Simulation summary

## NaSr2AuO4 in P4/mmm
r²SCAN results
calculated band gap: 1.89 eV

## Ta₂SrO₆ in Pnma
GW (G0W0@r²SCAN) results
calculated band gap: 5.28 eV
measured: band gap = 4.4 eV (orthorhombic)